crystal  symmetry  case  functional  remark  result
ordered Li2S0.5Se0.5  R-3m, no. 166  substitutional P impurity at the S site (PS), 1-in-4 replacement  PBEsol  -  net spin moment of the cell 1 μB; largest spin moment on one atom 0.359 μB
magnesium sulfide(10-10)  P63mc, no. 186  d_slab = 10.5 Å  HSE06@PBE  -  calculated smallest direct gap 1.362 eV
AlCo3  Pm-3m  -  LDA  -  bulk modulus 239 GPa
rock-salt germanium carbide  Fm-3m, no. 225  -  r2SCAN  -  calculated band gap 0.00 eV
ordered W0.5Mo0.5S0.5Te1.5  P-3m1, no. 164  substitutional Bi impurity at the Te site (BiTe) (site 1 of 3), 1-in-18 replacement  B3LYP  doubtful  net spin moment of the cell 0.500 μB; largest spin moment on one atom 0.191 μB
MoReS3Se  P3m1, no. 156  substitutional Sb impurity at the Se site (SbSe), -3% (0001) epitaxial strain, dopant fraction 1/4  LDA  doubtful: it includes the strain energy of another functional's geometry  substitution energy 0.38 eV
WMo  -  (010) film, about 9 Å thick ({110} on the underlying cubic axes)  LDA  -  density of states within about 0.2 eV of the Fermi level 0.828 states/eV per atom
InGa5Se4S2  Cm, no. 8  2D sheet, thickness of 2 layers  HSE06@PBE  -  calculated smallest direct gap 2.308 eV
YSc2InN4(100)  I-4m2, no. 119  d_slab = 4.6 Å  PBEsol  -  ionization potential 3.61 eV
Sr2HfO4(010)  Pbam, no. 55  d_slab = 15.5 Å  PBE  -  ionization potential 4.31 eV
AuCuSnBi  P3m1, no. 156  -  LDA  doubtful: it includes the strain energy of another functional's geometry  energy of formation 0.05 eV per atom
SnTaVS6  P312  sheet, 2 layers  r2SCAN  -  density of states within about 0.2 eV of the Fermi level 0.528 states/eV per atom; spin polarisation near the Fermi level 65.08 %; largest spin moment on one atom 1.669 μB